{"compound": "In3Te2", "space_group": "R-3m", "system": "at 2 GPa", "method": "r²SCAN", "electronic DOS in a window of about ±0.2 eV centered on the Fermi energy [states/eV per atom]": 0.300}
{"compound": "Ga4ZnMn5", "space_group": "P4/mmm", "system": "+2.4% biaxial strain in the (001) plane, other dimensions held", "method": "r²SCAN", "electronic DOS in a window of about ±0.2 eV centered on the Fermi energy [states/eV per atom]": 0.595, "degree of spin polarisation around EF [%]": -25.98, "maximum local spin moment [Bohr magnetons]": 3.195}
{"compound": "elemental rhodium", "space_group": "R-3m", "method": "LAK", "electronic DOS in a window of about ±0.2 eV centered on the Fermi energy [states/eV per atom]": 1.500, "mean magnitude of the group velocity on the Fermi surface [10⁵ m/s]": 4.060}
{"compound": "CuCoTi4", "space_group": "P4/mmm", "method": "LDA (VWN)", "electronic DOS in a window of about ±0.2 eV centered on the Fermi energy [states/eV per atom]": 0.708, "maximum local spin moment [Bohr magnetons]": 0.001}
{"compound": "NiAg2", "space_group": "P-3m1", "method": "r²SCAN", "electronic DOS in a window of about ±0.2 eV centered on the Fermi energy [states/eV per atom]": 0.658, "mean magnitude of the group velocity on the Fermi surface [10⁵ m/s]": 4.626}
{"compound": "CaCuZn2Se4", "space_group": "I-42m", "system": "+1.2% uniaxial strain along [110]", "method": "PBEsol", "remark": "doubtful: the average over energy may be far from the value at the Fermi level itself, and can even change the other way", "electronic DOS in a window of about ±0.2 eV centered on the Fermi energy [states/eV per atom]": 0.937}
{"compound": "V2WSe4Te2", "space_group": "P3m1", "system": "spins ferromagnetic", "method": "r²SCAN+D3(BJ)", "electronic DOS in a window of about ±0.2 eV centered on the Fermi energy [states/eV per atom]": 0.245, "degree of spin polarisation around EF [%]": 25.63, "maximum local spin moment [Bohr magnetons]": 1.149}
{"compound": "Ni3Mn", "space_group": "P63/mmc", "method": "AM05", "electronic DOS in a window of about ±0.2 eV centered on the Fermi energy [states/eV per atom]": 1.400, "degree of spin polarisation around EF [%]": 7.55, "maximum local spin moment [Bohr magnetons]": 2.889, "experimental value": "Ni3Mn (Pm-3m): ordered moment 3.18 μB (powder, for Mn, ordered, W = 0.905, neutron diffraction)"}
{"compound": "SnCrMn2S6", "space_group": "R3", "method": "r²SCAN+rVV10", "remark": "doubtful: the average over energy may be far from the value at the Fermi level itself, and can even change the other way", "electronic DOS in a window of about ±0.2 eV centered on the Fermi energy [states/eV per atom]": 0.304, "degree of spin polarisation around EF [%]": 63.44}
{"compound": "IrNbSi", "space_group": "Imma", "system": "on the lattice of NbNiSi", "method": "r²SCAN", "electronic DOS in a window of about ±0.2 eV centered on the Fermi energy [states/eV per atom]": 0.530}
{"compound": "TcCaF6", "space_group": "R-3", "system": "-2% biaxial strain in the (0001) plane", "method": "HLE17", "remark": "doubtful: the average over energy may be far from the value at the Fermi level itself, and can even change the other way", "electronic DOS in a window of about ±0.2 eV centered on the Fermi energy [states/eV per atom]": 2.007}
{"compound": "Re2S2SeTe", "system": "2D sheet, on the lattice of W2S2SeTe", "method": "TASK", "electronic DOS in a window of about ±0.2 eV centered on the Fermi energy [states/eV per atom]": 0.329}
{"compound": "Cu5Hg", "space_group": "P-62m", "method": "PBEsol", "electronic DOS in a window of about ±0.2 eV centered on the Fermi energy [states/eV per atom]": 0.289}
{"compound": "ZrCu", "space_group": "Pm-3m", "method": "TPSS", "electronic DOS in a window of about ±0.2 eV centered on the Fermi energy [states/eV per atom]": 1.374, "mean magnitude of the group velocity on the Fermi surface [10⁵ m/s]": 3.001}
{"compound": "RhCoCr4", "space_group": "F-43m", "method": "r²SCAN", "electronic DOS in a window of about ±0.2 eV centered on the Fermi energy [states/eV per atom]": 0.737, "Hill-averaged shear modulus GH [GPa]": 119.7, "VRH Young's modulus [GPa]": 311.1, "single-crystal elastic constant C11 [GPa]": 390.0, "single-crystal elastic constant C12 [GPa]": 192.4, "single-crystal elastic constant C44 [GPa]": 136.0}
{"compound": "Sn6AgPt", "space_group": "R-3", "method": "r²SCAN", "electronic DOS in a window of about ±0.2 eV centered on the Fermi energy [states/eV per atom]": 0.425}